At the rev-vdW-DF2 level, a freestanding sheet of Hf2NbTe2 in I4/mmm (1 monolayer) shows a work function of 4.13 eV.
At the HSE06 level, Ag on the Mg site (site 1 of 2) in Mg3MoN4 in Pmn2_1 (substituted fraction x = 1/12) shows a calculated largest eigenvalue gap in the neighborhood of the Fermi level of 2.682 eV, a calculated occupied-unoccupied gap of 0.980 eV, a total magnetization of the cell of 1 Bohr magnetons and a maximum atom-resolved spin moment of 0.253 Bohr magnetons.
According to r²SCAN, Ba on the Sr site in SrLa2Ag in P4mm (substituted fraction x = 1/8) has a substitution energy E_sub of 0.09 eV.
According to HISS, Pb on the Sn site (next to 3 Ge and 1 Sn) in ordered Sn0.4Ge0.6 in Cm (substituted fraction x = 1/12) has a density of states within about 0.4 eV of the Fermi energy of 0.025 states/eV per atom.
According to PBEsol, a neutral Ti vacancy defect (site 1 of 2) in ordered Hf0.25Ti0.75Si in Pmc2_1 (32-atom host supercell) has a density of states within about 0.4 eV of the Fermi energy of 0.461 states/eV per atom.
At the r²SCAN+rVV10 level, Sb on the Bi site in Cs2AuBi in Cmcm (substituted fraction x = 1/8) shows a substitution energy E_sub of -0.34 eV.
According to MACE-MPA-0 (machine-learned potential), Ti3Co2IrRh3Al3 in Imm2 (remark: doubtful: it relaxed to a cell whose proportions differ from the given one's by over 8%) has an isotropic shear modulus μ (Hill approximation) of 67.30 GPa, a Hill-averaged Young's modulus of 182.2 GPa, a highest Gamma-point phonon wavenumber of the calculated cell of 338.8 cm^-1, an energy of mixing ΔE_mix (reference states: TiIrRhAl and TiCoRhAl, both in space group I-4m2) of -1.827 meV atom⁻¹, a polycrystalline Poisson's ratio ν (Hill average) of 0.353 and a polycrystalline longitudinal sound velocity of 5.907 km/s.
According to PBEsol, the (110) surface of MnP-type IrSi in Pnma (9.8 Å film) has a surface energy of 2.33 J m⁻².
At the HSE06 level, Cd5HgS3TeSe2 in Cm shows a calculated band gap E_g of 1.11 eV.
At the sX-LDA level, Sb on the Lu site in fergusonite LuNbO4 in C2/c (substituted fraction x = 1/4) shows a calculated largest eigenvalue gap in the neighborhood of the Fermi level of 3.294 eV and a calculated occupied-unoccupied gap of 3.294 eV.
According to PBEsol, La6Ru6ZnCd2 in Immm has a density of states within about 0.4 eV of the Fermi energy of 0.817 states/eV per atom and an energy of mixing ΔE_mix (reference states: La2Ru2Zn and La2Ru2Cd, both in space group Immm) of 4.341 meV atom⁻¹.
At the r²SCAN level, ZrPdAg in I4mm shows a unit-cell edge length a of 3.508 Å, a unit-cell edge length c of 8.758 Å, a calculated density of 9.412 g/cc, a mean distance to the closest neighbouring atom of 2.830 Å and a minimum nearest-neighbour distance of 2.825 Å.